[transition-state theory on r²SCAN+rVV10] single In adatom at a close-packed step on vicinal Pt(100) (remark: this method missed its lab check on barriers; the program warned about an electronic state): hopping rate per path along the step edge, at its foot, at 25 °C = 250000 s⁻¹, hopping rate per path along the step edge, at its foot, at 100 °C = 6.8e+06 s⁻¹, hopping rate per path along the step edge, at its foot, at 250 °C = 2.9e+08 s⁻¹, hopping rate per path along the step edge, at its foot, at 400 °C = 2.3e+09 s⁻¹
[transition-state theory on RPBE] single Co adatom at a triangular-microfacet step edge (B step) on the (111) face of Ni (remark: the same calculation in r2SCAN+rVV10 missed its lab check on barriers; the adatom is metastable, as it's lower once it enters or rearranges the surface): hopping rate per path along the step edge, at its foot, at 25 °C = 6.5e+06 s⁻¹, hopping rate per path along the step edge, at its foot, at 100 °C = 8.3e+07 s⁻¹, hopping rate per path along the step edge, at its foot, at 250 °C = 1.5e+09 s⁻¹, hopping rate per path along the step edge, at its foot, at 400 °C = 7.6e+09 s⁻¹
[transition-state theory on PBEsol] single Ru adatom at a close-packed step on vicinal Pd(100) (remark: the same calculation in r2SCAN+rVV10 missed its lab check on barriers; the adatom is metastable, as it's lower once it enters or rearranges the surface): hopping rate per path along the step edge, at its foot, at 25 °C = 0.19 s⁻¹, hopping rate per path along the step edge, at its foot, at 100 °C = 94 s⁻¹, hopping rate per path along the step edge, at its foot, at 250 °C = 110000 s⁻¹, hopping rate per path along the step edge, at its foot, at 400 °C = 5.4e+06 s⁻¹
[transition-state theory on RPBE with r²SCAN+rVV10's prefactor] single manganese adatom at an A-type step, with its square microfacet, on Ir(111) (remark: the same calculation in r2SCAN+rVV10 missed its lab check on barriers): hopping rate per path along the step edge, at its foot, at 25 °C = 1300 s⁻¹, hopping rate per path along the step edge, at its foot, at 100 °C = 110000 s⁻¹, hopping rate per path along the step edge, at its foot, at 250 °C = 1.7e+07 s⁻¹, hopping rate per path along the step edge, at its foot, at 400 °C = 2.9e+08 s⁻¹